Computed values

formula, space group, case, functional, density of states within about 0.4 eV of the Fermi energy [states/eV per atom]
Co3NiSi4, R3, -, PBE, 0.349
C3Ge2Si3Sn2, "P3m1, trigonal", "neutral Si-on-C antisite (site 2 of 3), 30 atoms/cell", PBE+D3(BJ), 0.090